Ag7Al [Fm-3m] by HISS -> near-Fermi-level density of states (DOS, window half-width ≈ 0.2 eV) 0.135 states/eV per atom
Ti5V2 [R-3m] by WC -> near-Fermi-level density of states (DOS, window half-width ≈ 0.2 eV) 1.518 states/eV per atom
CoGe2 (cobalt digermanide) [C2/m] by r2SCAN meta-GGA -> near-Fermi-level density of states (DOS, window half-width ≈ 0.2 eV) 0.459 states/eV per atom
Ba2TiTaO6 [Fm-3m], under 1.5 GPa pressure by WC -> near-Fermi-level density of states (DOS, window half-width ≈ 0.2 eV) 0.208 states/eV per atom
PtPdGe2 [Pmn21] by rev-vdW-DF2 -> near-Fermi-level density of states (DOS, window half-width ≈ 0.2 eV) 0.272 states/eV per atom
CoRhAl4 [Cmmm] by mBEEF -> near-Fermi-level density of states (DOS, window half-width ≈ 0.2 eV) 0.399 states/eV per atom
WHfS4 [P-6m2] by TASK -> near-Fermi-level density of states (DOS, window half-width ≈ 0.2 eV) 0.165 states/eV per atom
TaV2C2 [R-3m] by optPBE-vdW -> near-Fermi-level density of states (DOS, window half-width ≈ 0.2 eV) 0.544 states/eV per atom
NbRu4Al3 [Cmmm] by LDA (VWN) -> near-Fermi-level density of states (DOS, window half-width ≈ 0.2 eV) 0.482 states/eV per atom
Ti3Cu [Pm-3m], (110) biaxial strain, ε_∥ = +1%, ε_⊥ = 0 by DFT-LDA -> near-Fermi-level density of states (DOS, window half-width ≈ 0.2 eV) 1.687 states/eV per atom, average Fermi velocity 1.666 10⁵ m/s, total energy per atom referenced to zero strain 2.581 meV atom⁻¹, mean biaxial stress (tension positive) 2.694 GPa
BaMgNi5P2 [P4/mmm] by DFT (PBEsol) -> near-Fermi-level density of states (DOS, window half-width ≈ 0.2 eV) 0.662 states/eV per atom
Sc4In3Se [Cmmm], at the lattice parameters of Sc4In3Te by v2-sregTM -> near-Fermi-level density of states (DOS, window half-width ≈ 0.2 eV) 0.696 states/eV per atom
BeHgCuS3 [Imm2] by HSE06 hybrid DFT -> near-Fermi-level density of states (DOS, window half-width ≈ 0.2 eV) 0.184 states/eV per atom
CrB3 [R-3m] by rMS-RPBEl -> near-Fermi-level density of states (DOS, window half-width ≈ 0.2 eV) 0.347 states/eV per atom
Hf2InTe4 [P2/m] by HSE06 hybrid DFT -> near-Fermi-level density of states (DOS, window half-width ≈ 0.2 eV) 0.324 states/eV per atom
Ti2FeIr2PdTl2 [P-4m2], at the lattice parameters of Ti2FeIr2PdAl2 by r2SCAN meta-GGA -> near-Fermi-level density of states (DOS, window half-width ≈ 0.2 eV) 0.446 states/eV per atom, spin polarization near E_F 25.68 %, C11 439.4 GPa, C12 205.7 GPa, C13 346.4 GPa, C33 337.2 GPa
Mn8Ge [I4/mmm], -0.8% (001) biaxial strain by r2SCAN meta-GGA -> near-Fermi-level density of states (DOS, window half-width ≈ 0.2 eV) 1.087 states/eV per atom, total energy per atom referenced to zero strain 1.157 meV atom⁻¹, mean biaxial stress (tension positive) -2.293 GPa
NbCr4Al3 [P4/mmm] by HSE06 hybrid DFT -> near-Fermi-level density of states (DOS, window half-width ≈ 0.2 eV) 0.301 states/eV per atom, spin polarization near E_F -22.67 %, largest local magnetic moment (spin contribution) 3.281 μ_B
ZrNbI6 [P-31m] by rev-vdW-DF2 (remark: doubtful: a missing or small moment may come from starting with too little spin, or none) -> near-Fermi-level density of states (DOS, window half-width ≈ 0.2 eV) 0.908 states/eV per atom
Mo7Al [Fm-3m] by v2-sregTM (remark: doubtful) -> near-Fermi-level density of states (DOS, window half-width ≈ 0.2 eV) 0.997 states/eV per atom
Ti4Si3O [Cmmm] by DFT (PBEsol) -> near-Fermi-level density of states (DOS, window half-width ≈ 0.2 eV) 0.651 states/eV per atom
Nb6InGa [Pm-3], ε = +2.4% along [111], all other strain components zero by optB88-vdW (remark: doubtful: the cells may differ in a second way, such as a distortion that only some of them made, so their differences needn't come from the stated change) -> near-Fermi-level density of states (DOS, window half-width ≈ 0.2 eV) 1.385 states/eV per atom
CoPd2Zn [P4mm], +0.75% (001) biaxial strain by HSE06 hybrid DFT -> near-Fermi-level density of states (DOS, window half-width ≈ 0.2 eV) 0.419 states/eV per atom, spin polarization near E_F -42.99 %, largest local magnetic moment (spin contribution) 2.252 μ_B
ScRhNiSn [F-43m] by LDA (VWN) -> near-Fermi-level density of states (DOS, window half-width ≈ 0.2 eV) 0.696 states/eV per atom, average Fermi velocity 4.271 10⁵ m/s